Simulation summary

When aqueous [TaF2(OH)3(H2O)] (distorted octahedral, singlet) is calculated with B3LYP-D4/C-PCM with no outer waters, the highest harmonic wavenumber is 3883 cm-1.
When [Y(HO2)(H2O)6]2+ (solvent: water) (distorted dodecahedral, singlet, ligand bound by 1 O and 1 OH, protonated at coordinated O; ligand, in any protonation state: peroxide) is calculated with B3LYP-D4/C-PCM with no outer waters, the highest harmonic wavenumber is 3836 cm-1.
We ran B3LYP-D4/C-PCM with no outer waters on [Fe(C2O4)2(H2O)2]− in water (octahedral, sextet, ligand bound by 4 carboxyl O; ligand, in any protonation state: oxalate) and found that its highest harmonic wavenumber is 3809 cm-1.
When [IrCl2(H2O)4]2+ (solvent: water) (oct., spin mult. 2) is calculated with B3LYP-D4/C-PCM with no outer waters, the highest harmonic wavenumber is 3747 cm-1.
We ran B3LYP-D4/C-PCM with no outer waters on [GaCl(H2O)5]2+ (solvent: water) (octahedral, S = 0) and found that its highest harmonic wavenumber is 3793 cm-1.
We ran B3LYP-D4/C-PCM with no outer waters on aqueous [SnCl3(OH)3]²⁻ (octahedral, singlet) and found that its highest harmonic wavenumber is 3793 cm-1.
When [Cd(H2O)7]2+ (solvent: water) (capped trigonal prismatic, singlet) is calculated with B3LYP-D4/C-PCM with no outer waters, the highest harmonic wavenumber is 3836 cm-1.
When [GeF6]²⁻(aq) (octahedral, S = 0) is calculated with B3LYP-D4/C-PCM with no outer waters, the highest harmonic wavenumber is 572 cm-1.
We ran B3LYP-D4/C-PCM with no outer waters on [Fe(NO3)(H2O)5]⁺ in aqueous solution (octahedral, quintet, ligand bound by 1 O; ligand, in any protonation state: nitrate) and found that its highest harmonic wavenumber is 3833 cm-1.
When [PtCl(OH)(H2O)2](aq) (S = 0 state in square-planar geometry) is calculated with B3LYP-D4/C-PCM with no outer waters, the highest harmonic wavenumber is 3778 cm-1.
When [Ni(HO2)(H2O)5]⁺ in aqueous solution (octahedral, triplet, ligand bound by 1 O, protonated at O; ligand, in any protonation state: peroxide) is calculated with B3LYP-D4/C-PCM with no outer waters, the highest harmonic wavenumber is 3828 cm-1.
We ran B3LYP-D4/C-PCM with no outer waters on the triply charged cation [Fe(C2H3N3)(H2O)5]³⁺ in water (octahedral, sextet, ligand bound by 1 ring N, protonated at ring N; ligand, in any protonation state: 1,2,3-triazole) and found that its highest harmonic wavenumber is 3797 cm-1.